Simulation summary

## In2Sb2Te5Se, ultrathin sheet
r2SCAN results
remark: doubtful: it includes the strain energy of another functional's geometry
E_mix (reference: InSbSe3 and InSbTe3 sheets of the same type): 3.487 meV atom⁻¹